Computed values

Formula  System  Theory  Result
Hf₀.₅Zr₀.₅O₂:Ga (12.5 cat%) in the monoclinic P21/c phase with compensating V_O on 3.12% of sites  no applied stress, one SQS realization with cell contents Hf₁₄Zr₁₄Ga₄O₆₂  r²SCAN+rVV10  ECN(Ga) 5.0; mean bond length at Ga sites 1.957 Å; ECN(Hf) 6.6; mean bond length at Hf sites 2.119 Å; ECN(Zr) 6.4; mean bond length at Zr sites 2.124 Å
layered hexagonal GaN co-doped with 33.3 cat% Mg and 16.7 cat% Ta, held flat  no applied stress, one SQS realization with cell contents Ga₂₄Mg₁₆Ta₈N₄₈  r²SCAN+rVV10  ECN(Ga) 4.3; mean bond length at Ga sites 2.007 Å; ECN(Ta) 4.5; mean bond length at Ta sites 2.009 Å; ECN(Mg) 4.6; mean bond length at Mg sites 2.108 Å
monoclinic P21/c Hf₀.₅Zr₀.₅O₂ co-doped with Ga (12.5%) and Nb (12.5%) on the cation sublattice  no applied stress, one SQS realization with cell contents Hf₁₂Zr₁₂Ga₄Nb₄O₆₄  r²SCAN+rVV10  ECN(Ga) 5.2; mean bond length at Ga sites 1.987 Å; ECN(Hf) 6.6; mean bond length at Hf sites 2.120 Å; ECN(Zr) 6.5; mean bond length at Zr sites 2.124 Å
zinc blende GaN with Lu on 50% of the cation sites  stress-free, one quasi-random Ga24Lu24N48 cell  r²SCAN+rVV10  ECN(Ga) 4.0; mean bond length at Ga sites 1.985 Å; ECN(Lu) 4.0; mean bond length at Lu sites 2.172 Å; ECN(N) 3.8; mean bond length at N sites 2.056 Å